DFT results

Compound, Space group, System, Functional, Result, measured
As2 Cs1 Li1 Mn2, #99, transition: Néel, "r2SCAN+rVV10 fit to orders, Monte Carlo", T_N (fit to magnetic configurations) 398 K, -
Al1 Pd1 Th1, #189, -, DFT (r2SCAN), crystallographic density Dx 9.46 g/cm³; cohesive energy per atom 5.37 eV per atom; density of states at the Fermi level 0.447 per eV per atom, -
Cs1 S6 Sc1 Sn2, #162, -, DFT (PBE), E_f -0.98 eV per atom, -
Co1 Ni1 Se2, #164, -, DFT (PBE), E_f -0.18 eV per atom, -
rock-salt BaS, -, -, DFT (PBE), crystallographic density Dx 4.23 g/cm³; decomposition energy ΔEd (compound minus competing phases) -743 meV atom⁻¹; cohesive energy per atom 4.60 eV per atom, "density 4.25 g/cm³, cohesive energy 4.76 eV per atom (heats of formation)"
Cs2 Hg3 O10 Te2, #2, -, DFT (r2SCAN), crystallographic density Dx 6.36 g/cm³; cohesive energy per atom 3.11 eV per atom, -
Ga1 Te2 Tl1, #140, -, r2SCAN+rVV10, crystallographic density Dx 7.14 g/cm³; decomposition energy ΔEd (compound minus competing phases) -74 meV atom⁻¹; cohesive energy per atom 3.02 eV per atom, -
Cs2 Ir1 O6 Pt1, #164, -, DFT (r2SCAN), crystallographic density Dx 6.65 g/cm³; cohesive energy per atom 4.21 eV per atom, -